Crystal  Space group  Case  Method  Remark  Cell volume per atom [A^3/atom]
Ga2TaNbO8  Cm  -  BEEF-vdW  -  12.9
SiSn  Pmma  at 4 GPa  r2SCAN  -  25.5
BiSO3F  P21/m, monoclinic  -  N12  -  17.3
FeI4  Cmmm, orthorhombic  -  r²SCAN+rVV10  doubtful: it relaxed to a cell whose proportions differ from the given one's by over 8%  34.5
ZnAl2SnAs4  I-42m, tetragonal  -  LDA  -  23.5
Pb4GeSn3  P-43m, cubic  -  PBEsol  -  36.4
MgHgC4N4S4  I-4, tetragonal  -  r²SCAN0  -  20.8
BaSrCu2Cr2As4  C222  -  SevenNet-l3i5 (machine-learned potential)  -  21.3
SrMg2Sb2O8  R-3  -  PBEsol  -  13.2
Y2AsN  P4/mmm  -  HSE06  -  19.9
H6O2ICl  R3m, rhombohedral  -3% biaxial strain in the (0001) plane  r²SCAN+D3(BJ)  -  13.7
Co3Si  P63/mmc, hexagonal  -  LDA  -  9.9